Simulation summary

[r2SCAN meta-GGA] FeCoPd6 (P4/mmm, tetragonal), -2.25% biaxial strain in the (001) plane, other dimensions held: density of states within about 0.2 eV of the Fermi level = 0.684 states/eV per atom, spin polarisation near the Fermi level = -49.93 %, largest spin moment on one atom = 3.544 μB, orbital moment of the most magnetic element = 0.050 μB, energy relative to the unstrained cell = 19.32 meV/atom, mean in-plane stress, positive in tension = -10.19 GPa
[PET-OMat-S (machine-learned potential)] IrMn3Ag2 (Pm, monoclinic) (remark: doubtful): formation energy = 0.23 eV per atom
[rVV10] C10H12P2 (P-1, triclinic): computed band gap = 2.44 eV
[r2SCAN meta-GGA] Mo6Co7 (R-3m), +2.4% uniaxial strain along [0001], other dimensions held: mean distance to the nearest neighbour = 2.489 Å, shortest distance from Co to its first shell of neighbours = 2.353 Å, longest distance from Co to its first shell of neighbours = 2.856 Å